Within r2SCAN, TiRhSn in Cm is found to have a Kurtz–Perry effective second-harmonic generation coefficient d$_{KP}$ of 203 pm/V, a largest nonlinear optical coefficient d with fundamental and second harmonic polarised in the same direction of 367 pm/V and a Miller's delta of 0.015 pm/V.